r2SCAN shifted to the HSE06 gap gives RaLa2H8 (space group Immm, No. 71) a calculated absorption onset energy minus bandgap of 0.46 eV, a direct absorption onset at α = 10 μm⁻¹ of 3.12 eV, a direct contribution to the absorption coefficient at 589 nm of 0.00 per μm and an ideal PCE at 0.5 μm absorber thickness (direct transitions only) of 4.4 %.
r2SCAN shifted to the HSE06 gap predicts that AuGaS2 (space group I-42d, No. 122) has a calculated absorption onset energy minus bandgap of 0.07 eV, a direct absorption onset at α = 10 μm⁻¹ of 2.61 eV, a direct contribution to the absorption coefficient at 589 nm of 6.6 per μm and an ideal PCE at 0.5 μm absorber thickness (direct transitions only) of 28.7 %.
r2SCAN shifted to the HSE06 gap gives BaBe2AsP (space group I4mm, No. 107) a calculated absorption onset energy minus bandgap of 0.11 eV, a direct absorption onset at α = 10 μm⁻¹ of 2.75 eV, a direct contribution to the absorption coefficient at 589 nm of 3.9 per μm and an ideal PCE at 0.5 μm absorber thickness (direct transitions only) of 20.9 %.
r2SCAN shifted to the HSE06 gap gives LaTaN3 (space group C2/m, No. 12) a calculated absorption onset energy minus bandgap of 0.23 eV, a direct absorption onset at α = 10 μm⁻¹ of 3.04 eV, a direct contribution to the absorption coefficient at 589 nm of 0.00 per μm and an ideal PCE at 0.5 μm absorber thickness (direct transitions only) of 6.9 %.
r2SCAN+rVV10 shifted to the HSE06 gap gives Pb2ScPaS6 (space group R3, No. 146) a calculated absorption onset energy minus bandgap of 0.35 eV, a direct absorption onset at α = 10 μm⁻¹ of 2.93 eV, a direct contribution to the absorption coefficient at 589 nm of 0.00 per μm and an ideal PCE at 0.5 μm absorber thickness (direct transitions only) of 7.1 %.
r2SCAN+U shifted to the HSE06 gap gives LuWO4 (space group I41/a, No. 88) a calculated absorption onset energy minus bandgap of 0.14 eV, a direct absorption onset at α = 10 μm⁻¹ of 4.64 eV, a direct contribution to the absorption coefficient at 589 nm of 1.0 per μm and an ideal PCE at 0.5 μm absorber thickness (direct transitions only) of 14.9 %.
r2SCAN shifted to the HSE06 gap predicts that Na3CrPu2Se6 (space group C2/m) has a calculated absorption onset energy minus bandgap of 0.35 eV, a direct absorption onset at α = 10 μm⁻¹ of 1.72 eV, a direct contribution to the absorption coefficient at 589 nm of 17 per μm and an ideal PCE at 0.5 μm absorber thickness (direct transitions only) of 22.8 %.
r2SCAN+U+rVV10 shifted to the HSE06 gap gives TlNiCoCl6 (space group P312) a calculated absorption onset energy minus bandgap of 0.25 eV, a direct absorption onset at α = 10 μm⁻¹ of 3.00 eV, a direct contribution to the absorption coefficient at 589 nm of 0.00 per μm and an ideal PCE at 0.5 μm absorber thickness (direct transitions only) of 8.1 %.
r2SCAN shifted to the HSE06 gap gives Mg2ZnAs2 (space group P3m1, No. 156) a calculated absorption onset energy minus bandgap of 0.42 eV, a direct absorption onset at α = 10 μm⁻¹ of 2.52 eV, a direct contribution to the absorption coefficient at 589 nm of 3.3 per μm and an ideal PCE at 0.5 μm absorber thickness (direct transitions only) of 20.3 %.
r2SCAN+rVV10 shifted to the HSE06 gap gives BaY2S4 (space group Cmcm) a calculated absorption onset energy minus bandgap of 0.77 eV, a direct absorption onset at α = 10 μm⁻¹ of 3.78 eV, a direct contribution to the absorption coefficient at 589 nm of 0.00 per μm and an ideal PCE at 0.5 μm absorber thickness (direct transitions only) of 6.0 %.
r2SCAN shifted to the HSE06 gap gives K3CdPu2O9 (space group P-3m1, No. 164) a calculated absorption onset energy minus bandgap of 0.26 eV, a direct absorption onset at α = 10 μm⁻¹ of 3.01 eV, a direct contribution to the absorption coefficient at 589 nm of 0.00 per μm and an ideal PCE at 0.5 μm absorber thickness (direct transitions only) of 11.3 %.
r2SCAN shifted to the HSE06 gap predicts that Ca2RuP4 (space group P21/c, No. 14) has a calculated absorption onset energy minus bandgap of 0.37 eV, a direct absorption onset at α = 10 μm⁻¹ of 1.50 eV, a direct contribution to the absorption coefficient at 589 nm of 24 per μm and an ideal PCE at 0.5 μm absorber thickness (direct transitions only) of 19.2 %.
r2SCAN+U shifted to the HSE06 gap gives LuCrO4 (space group I4122, No. 98) a calculated absorption onset energy minus bandgap of 0.38 eV, a direct absorption onset at α = 10 μm⁻¹ of 2.27 eV, a direct contribution to the absorption coefficient at 589 nm of 0.00 per μm and an ideal PCE at 0.5 μm absorber thickness (direct transitions only) of 10.4 %.
r2SCAN shifted to the HSE06 gap gives Y2CrN4 (space group P21/m, No. 11) a calculated absorption onset energy minus bandgap of 0.57 eV, a direct absorption onset at α = 10 μm⁻¹ of 3.06 eV, a direct contribution to the absorption coefficient at 589 nm of 0.00 per μm and an ideal PCE at 0.5 μm absorber thickness (direct transitions only) of 7.7 %.
r2SCAN+rVV10 shifted to the HSE06 gap gives CsLaCdTe3 (space group Cmcm, No. 63) a calculated absorption onset energy minus bandgap of 0.18 eV, a direct absorption onset at α = 10 μm⁻¹ of 3.01 eV, a direct contribution to the absorption coefficient at 589 nm of 0.00 per μm and an ideal PCE at 0.5 μm absorber thickness (direct transitions only) of 10.1 %.
r2SCAN shifted to the HSE06 gap gives ordered K0.5Li0.5InO2 (space group Cmcm, No. 63) a calculated absorption onset energy minus bandgap of 0.33 eV, a direct absorption onset at α = 10 μm⁻¹ of 4.06 eV, a direct contribution to the absorption coefficient at 589 nm of 0.00 per μm and an ideal PCE at 0.5 μm absorber thickness (direct transitions only) of 5.1 %.